DFT results

Formula; Symmetry; Functional; Remark; Energy of mixing from Si3Ge2Sn and Si3C2Sn in the Cm structure [meV/atom]
Si6Ge3CSn2; Cm, monoclinic; rev-vdW-DF2; doubtful: the cell and its end members may not have kept one structure; 56.08
Si3GeCSn; Cm; GGA-PBE; doubtful: the cell and its end members may not have kept one structure; 55.91